Simulation summary

formula  system  method  remark  net W growth per cycle (100 °C) [atoms/nm²]
W thermal ALD on W(110) with W(CH<sub>3</sub>)<sub>6</sub> as the precursor and O<sub>2</sub> as the co-reactant  doses: 10 Pa for 2 s then 100 Pa for 10 s, with 5 s purges  a mean-field microkinetic model on rev-vdW-DF2 (worse than guessing on published processes)  this model missed its lab check; the growth of metal is probably false, as such processes give oxides; the model has no sink for the precursor's carbon, so any that stays limits growth; saturation is unsure, as dense layers rebuild the surface; self-limited growth, with solid W17O47 favoured  2.2